{"formula": "coincidence interface of Al3Sc(111) with Ta-terminated WC-type TaN(0001)", "case": "matched at 1:4 surface cells, rotated by 0°, TaN strained by -1.6% and -1.6%", "xc": "r2SCAN", "remark": "an idealized interface", "smallest cross-interface Al-N distance [Å]": 3.78, "smallest cross-interface Al-Ta distance [Å]": 2.82, "smallest cross-interface Sc-N distance [Å]": 4.02, "smallest cross-interface Sc-Ta distance [Å]": 3.06}